rupture of the silicon–oxygen bond of the low-k organosilicate model compound Si(OSiH₃)₂(CH₃)-OSiH₃ by the OH⁻ anion in an aqueous medium, 1 M etchant, 3 more waters treated explicitly, associative channel by ωB97M-V/SMD//B3LYP-D4 (remark: this method missed its lab check; the change with temperature is unreliable) → Gibbs free energy barrier at 80 °C (largest rise from the reactants or any preceding minimum) 67.2 kJ mol⁻¹, log10 of the per-bond transition state theory rate in s⁻¹ at 80 °C in 1 M etchant 2.9